Simulation summary

DD-r2SCAN run on β-Si3N4 in P63/m, B on Si's site next to C on Si's site, net spin 0 μB at charge -1 and 1 μB at charge -2 (remark: the pair isn't bound at some charges; from an extrapolated curve; such values missed their lab check) finished: reorganization energy in charge state -2, from the optimized geometry of charge state -1 = 2.76 eV, electron–phonon coupling strength (Huang–Rhys factor) in charge state -2, from the geometry of charge state -1 = 59
HISS run on 4H-SiC, H–vacancy defect pair (H(i)–Va(Si)), h configuration on the Si sublattice, M(q = 0) = 1 μ_B, M(q = -1) = 2 μ_B (remark: may be a broken-symmetry spin state; the spin is unsure; such values missed their lab check) finished: reorganization energy in charge state 0, from the optimized geometry of charge state -1 = 0.42 eV, electron–phonon coupling strength (Huang–Rhys factor) in charge state 0, from the geometry of charge state -1 = 6.2, 1D effective phonon energy ħΩ, charge 0, 0/-1 CCD = 60 meV, reorganization energy in charge state -1, from the optimized geometry of charge state 0 = 0.31 eV, electron–phonon coupling strength (Huang–Rhys factor) in charge state -1, from the geometry of charge state 0 = 4.8, 1D effective phonon energy ħΩ, charge -1, 0/-1 CCD = 56 meV
r2SCAN ΔSCF on r2SCAN+rVV10 geometries run on bare monoclinic HfO2(001), surface O atom (bonded to Hf, and to C of the adsorbate; 0.6 Å above the adsorbate-free surface's top heavy atom) beside intact adsorbed Mo(CO)6, coverage 0.95 per nm² (remark: its lab check passed, but had no case like this; the surface is metastable, as it has a lower form; a bond of the surface opens) finished: O 1s binding energy (referenced to the vacuum level of the adsorbate-free surface, calibrated to one measured line) = 537.29 eV, E_B(O 1s) − E_B(substrate O 1s) = 1.24 eV, initial-state contribution to the O 1s core-level shift relative to the substrate peak = 0.81 eV, O 1s XPS shift due to final-state effects, measured from the substrate's own peak = 0.43 eV
r2SCAN+rVV10 run on clean Al(111), band of the skeletal bend at C bonded to O and Ru (mixed with the symmetric Ru-C stretch of C bonded to O and Ru; skeletal bend at Ru bonded to three Al and six C; the highest in wavenumber of 3 such; 2 modes per cell) at the reacting site after the step Ru(dmbd)(CO)3 → Ru(dmbd)(CO)2* + CO* (dmbd = 2,3-dimethylbutadiene), A_cell = 1.1 nm² (remark: such values missed their lab check in r2SCAN+rVV10; the product may have lower forms) finished: harmonic wavenumber of the lowest mode in the band = 513 cm^-1, highest harmonic frequency in the band = 530 cm^-1
ωB97M-V/SMD//B3LYP-D4 with no outer waters run on [Ca(C6H5O7)(OH)(H2O)3]2− in water, distorted capped trigonal prismatic, singlet, ligand bound by 1 alcohol OH and 2 carboxyl O, protonated at coordinated alcohol O; ligand, in any protonation state: citrate finished: lowest Ca–O(carboxyl) Wiberg bond index = 0.07, largest Wiberg index of the Ca–O bonds to carboxyl donor atoms = 0.08, Ca–ligand alcohol OH Wiberg bond index = 0.06, minimum Ca–water Wiberg bond order = 0.04, largest Wiberg index between calcium and any aqua ligand = 0.06, WBO(Ca–OH) = 0.05
hybrid DFT (HSE06) run on rutile SnO2 in P42/mnm, F on O's site next to N on O's site, charge +1, spin 1/2, about C2v symmetry, nucleus: Sn with 5 O at 2.03 to 2.07 Å and 1 N at 2.15 Å, 2.15 Å from the atom with the most spin (remark: the isotropic part lacks core polarization) finished: smallest-magnitude principal value of the ¹¹⁹Sn hyperfine tensor = 234 MHz, A(¹¹⁹Sn) principal value (middle in magnitude) = 236 MHz, largest-magnitude principal value of the ¹¹⁹Sn hyperfine tensor = 261 MHz
HSE06 ΔSCF on r2SCAN+rVV10 geometries run on hydroxylated anatase TiO2(001), with 4.7 terminal OH per nm², Hf atom (bonded to 4 Cl, and to 2 O of the surface) of intact adsorbed HfCl4, coverage 0.78 per nm² (remark: not checked against measurements; the real surface's full reconstruction is left out; less sure for a transition metal in a compound) finished: Hf 4f7/2 core-level shift with respect to Hf bound to 4 Cl atoms in gaseous HfCl4 = -1.26 eV
PBEsol on HSE06 geometries run on hexagonal GeO2, Al substitutional on Ge (Al(Ge)), charge 0, spin 1/2, about C1 symmetry, nucleus: Ge with 4 O at 1.72 to 1.82 Å, 1.82 Å from the atom with the most spin (remark: HSE06, which gave the structure, may spread the hole too far) finished: ⁷³Ge quadrupolar coupling constant = -25.4 MHz, N↑ − N↓ in the atom's Voronoi cell = -0.005 electrons
r2SCAN+rVV10 run on S-doped 2H-MoSe2 (P63/mmc) with 2.08% of Se sites substituted (6.7×10²⁰ cm⁻³), layered bulk, ordered array of neutral dopants, undoped r2SCAN+rVV10 cell (remark: not checked against measurements) finished: average relative lattice constant change expected on relaxing the supercell = -0.079 %, eigenstrain along the c axis = -0.057 %, in-plane lattice strain (⊥ c) on relaxing the cell = -0.090 %, fractional lattice constant change divided by dopant number density = -1.17 Å^3, theoretical lattice-strain contribution to the doping-induced band gap change = -0.001 eV
transition-state theory on RPBE with r2SCAN+rVV10's prefactor run on isolated Ta adatom on Cu(110) under 3% biaxial compressive strain (remark: not checked against measurements; the adatom is metastable, as it's lower once it enters or rearranges the surface; the adatom is partly embedded, or the surface buckles under it) finished: adatom hop rate per path along the second-easiest diffusion direction at 25 °C = 4.1e-30 s⁻¹, adatom hop rate per path along the second-easiest diffusion direction at 100 °C = 1.2e-21 s⁻¹, adatom hop rate per path along the second-easiest diffusion direction at 250 °C = 5.3e-12 s⁻¹, adatom hop rate per path along the second-easiest diffusion direction at 400 °C = 1.2e-06 s⁻¹
B3LYP-D4/C-PCM run on first transition state (TS1) in the aqueous reaction of Cl⁻ with WO2(OH)-OWO2OH (WO3 model cluster, W-O scission), 3 further explicit waters, etchant at 1 mol/L, a path on which the metal first binds the new group; at this point: W-Cl forms finished: abs(ν_imag) = 41 cm^-1
optB88-vdW//rev-vdW-DF2 run on SiI adsorbed on Si-terminated Mo3Si(110) precovered with 17.7 Si per nm², 1.35 nm² cell (remark: the same calculation in rev-vdW-DF2 missed its lab check on clean surfaces; the surface itself rearranges; the search may have missed a lower arrangement of the layer) finished: reaction energy to form it from the gases SiH4, HI and H2 = -1.50 eV, E_ads − E_ads(clean surface), positive if weaker = 0.02 eV